## V1 Zn3 [Pm-3m, No. 221], pressurized to 4 GPa
PET-OMAD-S (machine-learned potential) results
longitudinal sound speed in the polycrystalline material: 5.484 km s⁻¹
transverse wave speed cT in a polycrystalline solid: 3.025 km s⁻¹
elastic Debye temperature θD: 428.0 K

## Al3N2P [Imm2]
PBEsol results
bulk modulus: 146 GPa

## C2 Si1 Zr1 [P63mc, No. 186]
PBE results
theoretical lowest direct band-gap energy E_dir: 0.892 eV

## rock-salt CaTe [Fm-3m], at 1 GPa
PBEsol results
bulk modulus: 45 GPa
expt.: CaTe (rocksalt, Fm-3m) at ambient pressure: bulk modulus 41.8 GPa